crystal & symmetry & case & method & remark & largest on-site spin moment [μ_B] \\
\hline
MnCdV$_2$O$_7$ & C2 & - & PBEsol0 & - & 4.126 \\
Ru2Ir5Co5 & P3m1 & Pt substituting for Ir (site 1 of 5), 20% Pt & DFT (PBEsol) & - & 1.825 \\
MnCoFe$_4$O$_8$ & F$\bar{4}$3m & - & PBE+U & - & 4.521 \\
TiRhCl$_6$ & C2 & - & PBE+D3(BJ) & - & 0.416 \\
In$_2$GaP$_2$Sb & P3m1 & neutral indium-site vacancy (next to 1 P and 3 Sb), 24-atom cell & DFT (PBEsol) & - & 0.082 \\
Ni1 O3 P1 & C2/m & - & PBE+U & not the ground state & 1.718 \\
Bi$_2$AlFeO$_6$ & R3 & - & DFT (PBEsol) & not the ground state & 3.950 \\
K$_5$Cl$_3$Br$_2$ & C2/m & sulfur substituting for chlorine (site 2 of 2), 11.1% S & DFT (PBE) & doubtful & 0.504 \\